Simulation summary

Calculations on NiPt2Ti (I4/mmm, tetragonal) with PBEsol yield a density of 15.01 g/cm³, a mean distance to the nearest neighbour of 2.680 Å, a lattice constant a of 3.828 Å, a lattice constant c of 7.502 Å and a mean distance from the Ti site to its 12 nearest neighbours of 2.689 Å.

With r²SCAN, we obtain for RhCdSi2 (P4/nmm, tetragonal) a density of 7.025 g/cm³, a mean distance to the nearest neighbour of 2.524 Å, a lattice constant a of 3.685 Å, a lattice constant c of 9.450 Å and a mean distance from the Cd site to its 13 nearest neighbours of 2.990 Å.

With PBEsol, we obtain for AgLiGe2 (P-6m2, hexagonal) a density of 3.374 g/cm³, a mean distance to the nearest neighbour of 2.405 Å, a lattice constant a of 4.595 Å, a lattice constant c of 6.999 Å and a mean distance from the Ge site to its first shell of neighbours of 2.170 Å.

Calculations on BaMgAl3 (I-4m2) with PBEsol yield a density of 3.297 g/cm³, a mean distance to the nearest neighbour of 2.875 Å, a lattice constant a of 4.571 Å, a lattice constant c of 11.70 Å and a mean distance from the Ba site to its 16 nearest neighbours of 3.602 Å.

Experiment gives PbTe (altaite, Fm-3m) a density of 8.2 g/cm³. Calculations on lead telluride (Cmcm, orthorhombic) with r²SCAN yield a density of 7.840 g/cm³, a mean distance to the nearest neighbour of 3.288 Å, a lattice constant a of 4.548 Å, a lattice constant b of 7.876 Å, a lattice constant c of 7.919 Å and a shortest distance from Pb to another atom of 3.288 Å.

Calculations on C8H6IN (P-1, triclinic) with HSE06+D3 yield a density of 2.016 g/cm³, a mean distance to the nearest neighbour of 1.214 Å, a lattice constant a of 7.473 Å, a lattice constant b of 8.040 Å, a lattice constant c of 8.365 Å and a mean distance from the I site to its first shell of neighbours of 2.080 Å.

With PBEsol, we obtain for ordered SrTe0.75S0.25 (Pm-3m, cubic) (+1% uniaxial strain along [001]) a density of 4.632 g/cm³, a mean distance to the nearest neighbour of 3.237 Å, a shortest distance from Te to its first shell of neighbours of 3.237 Å, a longest distance from Te to its first shell of neighbours of 3.273 Å and a mean transverse strain of -0.110 %.

Experimentally, unstrained TiAl3 (I4/mmm) has a density of 3.4 g/cm³. Calculations on L12 titanium trialuminide (Pm-3m, cubic) (-2% uniaxial strain along [110]) with r²SCAN yield a density of 3.503 g/cm³, a mean distance to the nearest neighbour of 2.740 Å, a shortest distance from Al to its first shell of neighbours of 2.740 Å, a longest distance from Al to its first shell of neighbours of 2.804 Å and a mean transverse strain of 0.413 %.

With r²SCAN, we obtain for CrY2TeO8 (Cmmm, orthorhombic) a density of 5.284 g/cm³, a mean distance to the nearest neighbour of 1.951 Å, a lattice constant a of 6.762 Å, a lattice constant b of 7.048 Å, a lattice constant c of 6.401 Å and a mean distance from the Y site to its 6 nearest neighbours of 2.234 Å.

With r²SCAN, we obtain for RhMn2N (P-6m2, hexagonal) a density of 9.503 g/cm³, a mean distance to the nearest neighbour of 2.105 Å, a lattice constant a of 2.634 Å, a lattice constant c of 6.594 Å and a mean distance from the Rh site to its 12 nearest neighbours of 2.605 Å.

Calculations on CoOsBa2O6 (Fm-3m, cubic) with PBEsol (remark: not the ground state) yield a density of 8.128 g/cm³, a mean distance to the nearest neighbour of 2.128 Å, a lattice constant a of 7.971 Å and a mean distance from the Os site to its 6 nearest neighbours of 1.942 Å.

Calculations on ordered In0.5Ga0.5As (Imma, orthorhombic) with r²SCAN yield a density of 6.596 g/cm³, a mean distance to the nearest neighbour of 2.719 Å, a lattice constant a of 7.788 Å, a lattice constant b of 11.04 Å and a lattice constant c of 7.829 Å.

With r²SCAN, we obtain for B3AlNP3 (Amm2, orthorhombic) a density of 2.936 g/cm³, a mean distance to the nearest neighbour of 1.824 Å, a lattice constant a of 3.194 Å, a lattice constant b of 6.417 Å, a lattice constant c of 9.180 Å and a mean distance from the B site to its 4 nearest neighbours of 1.931 Å.

With r²SCAN, we obtain for Ir3PtGe2 (P-6m2, hexagonal) a density of 17.37 g/cm³, a mean distance to the nearest neighbour of 2.559 Å, a lattice constant a of 4.252 Å, a lattice constant c of 5.598 Å and a mean distance from the Ir site to its first shell of neighbours of 2.792 Å.

Calculations on SnBa2P2 (Immm, orthorhombic) with r²SCAN yield a density of 5.260 g/cm³, a mean distance to the nearest neighbour of 2.852 Å, a lattice constant a of 4.687 Å, a lattice constant b of 6.243 Å, a lattice constant c of 9.825 Å and a mean distance from the P site to its 9 nearest neighbours of 3.184 Å.

Calculations on CoIrMo2 (P4/mmm, tetragonal) with r²SCAN yield a density of 13.30 g/cm³, a mean distance to the nearest neighbour of 2.685 Å, a lattice constant a of 3.797 Å, a lattice constant c of 3.836 Å and a mean distance from the Ir site to its 12 nearest neighbours of 2.694 Å.

Calculations on VZr2HfN4 (C2, monoclinic) (spins alternating (110) planes) with r²SCAN yield a density of 8.514 g/cm³ and a mean distance to the nearest neighbour of 2.226 Å.

Calculations on MgLi2I4 (Imma, orthorhombic) with HSE06 yield a density of 4.264 g/cm³, a mean distance to the nearest neighbour of 2.896 Å, a lattice constant a of 8.591 Å, a lattice constant b of 8.604 Å and a lattice constant c of 11.50 Å.

With r²SCAN, we obtain for Mg3S2Te (P-3m1, trigonal) a density of 3.611 g/cm³, a mean distance to the nearest neighbour of 2.712 Å, a lattice constant a of 3.855 Å, a lattice constant c of 18.91 Å and a mean distance from the Mg site to its 6 nearest neighbours of 2.730 Å.

Calculations on HgInLaSe3 (Cmcm, orthorhombic) with PBEsol yield a density of 6.836 g/cm³, a mean distance to the nearest neighbour of 2.796 Å, a lattice constant a of 4.314 Å, a lattice constant b of 13.91 Å, a lattice constant c of 11.19 Å and a mean distance from the Se site to its first shell of neighbours of 2.891 Å.

Calculations on Al5PdCo4 (P4/mmm, tetragonal) with PBEsol yield a density of 6.694 g/cm³, a mean distance to the nearest neighbour of 2.470 Å, a lattice constant a of 2.809 Å, a lattice constant c of 15.00 Å and a mean distance from the Co site to its first shell of neighbours of 2.552 Å.

With PBEsol, we obtain for Pd2CoFe (Pmmm, orthorhombic) a density of 10.50 g/cm³, a mean distance to the nearest neighbour of 2.626 Å, a lattice constant a of 2.641 Å, a lattice constant b of 3.703 Å, a lattice constant c of 5.296 Å and a mean distance from the Pd site to its 12 nearest neighbours of 2.636 Å.

With r²SCAN, we obtain for BiScO3 (P-1, triclinic) a density of 6.841 g/cm³, a mean distance to the nearest neighbour of 2.115 Å, a lattice constant a of 6.479 Å, a lattice constant b of 6.850 Å, a lattice constant c of 7.374 Å and a mean distance from the O site to its first shell of neighbours of 2.270 Å.

Calculations on PdRbCsSe2 (C2/m, monoclinic) (C2/m order with 43% unlike pairs) with HSE06 yield a density of 5.117 g/cm³, a mean distance to the nearest neighbour of 2.925 Å, a lattice constant a of 15.56 Å, a lattice constant b of 7.798 Å, a lattice constant c of 11.17 Å and a β of the conventional cell of 112.4 °.

In experiments on KHF2 (I4/mcm), the density is 2.37 g/cm³. Calculations on KHF2 (R-3m) with PBEsol yield a density of 1.918 g/cm³, a mean distance to the nearest neighbour of 1.520 Å, a lattice constant a of 4.035 Å, a lattice constant c of 14.38 Å and a mean distance from the K site to its 6 nearest neighbours of 2.645 Å.

Calculations on AlZnCo2Pd2Ti2 (P-4m2, tetragonal) with r²SCAN yield a density of 8.046 g/cm³, a mean distance to the nearest neighbour of 2.600 Å, a lattice constant a of 3.955 Å, a lattice constant c of 6.845 Å and a mean distance from the Pd site to its 8 nearest neighbours of 2.615 Å.

Calculations on HAlSeO5 (C2/c, monoclinic) with HSE06 yield a density of 3.656 g/cm³, a mean distance to the nearest neighbour of 1.494 Å, a lattice constant a of 7.353 Å, a lattice constant b of 7.386 Å, a lattice constant c of 7.158 Å and a β of the conventional cell of 119.1 °.

With r2SCAN+D3(BJ), we obtain for VSnNb2S8 (Pmm2, orthorhombic) a density of 4.208 g/cm³, a mean distance to the nearest neighbour of 2.463 Å, a lattice constant a of 3.378 Å, a lattice constant b of 12.17 Å, a lattice constant c of 5.875 Å and a mean distance from the Sn site to its 6 nearest neighbours of 2.575 Å.

With r²SCAN, we obtain for Ir6MnMo (P-6m2, hexagonal) (remark: not the ground state) a density of 19.09 g/cm³, a mean distance to the nearest neighbour of 2.695 Å, a lattice constant a of 5.476 Å, a lattice constant c of 4.370 Å and a mean distance from the Ir site to its 12 nearest neighbours of 2.717 Å.

Calculations on BiBa2Br (R-3m, rhombohedral) with HSE06 yield a density of 5.331 g/cm³, a mean distance to the nearest neighbour of 3.494 Å, a lattice constant a of 5.067 Å, a lattice constant c of 23.69 Å and a mean distance from the Br site to its 6 nearest neighbours of 3.605 Å.

Calculations on SnCdBr6 (P3, trigonal) with r²SCAN yield a density of 4.698 g/cm³, a mean distance to the nearest neighbour of 2.613 Å, a lattice constant a of 6.835 Å and a lattice constant c of 18.62 Å.

With HSE06, we obtain for ordered RuPSe0.5S0.5 (P21, monoclinic) a density of 6.772 g/cm³ and a mean distance to the nearest neighbour of 2.292 Å.